| crystal | space group | method | ΔEf [eV/atom] |
|---|---|---|---|
| tetragonal AlHg2AgSe4 | I-42m | PET-OMat-S (machine-learned potential) | -0.41 |